Computed values

r2SCAN with HSE06 band edges predicts that a N-on-O antisite defect (N_O) in Hf₃O₃N₂ (space group Cmcm) (Wyckoff position 4c at (0, 0.75, 0.25), growth conditions giving the defect its lowest formation energy) (remark: further charges may be stable) has a formation energy with Fermi level in mid gap of 0.08 eV.
r2SCAN+rVV10 with HSE06 band edges gives I-42d ZnSnAs2(100) on F-43m CuI(100), fit 2 (remark: not checked against measurements) a valence offset (film less substrate) of 0.06 eV.
DFT (r2SCAN) predicts that Y₂NiIr₂ (space group C2/c) has a field gradient Vzz (Ir) of -32.7 ×10²¹ V/m², a field gradient's asymmetry (Ir) of 0.61, a quadrupole coupling size (Ir) of 646 MHz and a highest NQR line (Ir) of 342 MHz.
r2SCAN with HSE06 band edges predicts that Si on V's site in CuMgVO4 (space group Cmcm) (in the growth that favours it most) has a formation energy with Fermi level at valence band top (charge -1) of 1.82 eV.
DFT (r2SCAN) gives RbIrF5 (space group C2/c) a sizes of spin moments (with spin-orbit coupling, Ir) of 0.36 μB.
r2SCAN with HSE06 band edges predicts that a Cu-on-Nb antisite defect (Cu_Nb) in CuNb₁₃O₃₃ (space group C2/m) (Wyckoff position 4i (0.14, 0, 0.97), at the chemical potential limit that most favours the defect) (remark: further charges may be stable; By its imaginary polar vibration the perfect crystal would distort at 0 K, and these numbers are for the undistorted form) has a formation energy with Fermi level in mid gap of 1.95 eV.
r2SCAN with spin–orbit coupling gives Hf₂CrZn (space group P4/mmm) a magnetic anisotropy constant of 4.91 MJ/m³, a magnetic anisotropy energy of 2.2 meV per magnetic atom, a magnetic anisotropy field of 49 T, a magnetic hardness parameter of 9.80 and a bound on the energy product of 13 kJ/m³.
DFT (r2SCAN) gives gold-197 Mössbauer spectra of BaAuAl₂ (space group Cmcm) a quadrupole splitting (Au) of 1.80 mm/s, a field gradient Vzz (Au) of 15.6 ×10²¹ V/m² and a field gradient's asymmetry (Au) of 0.74.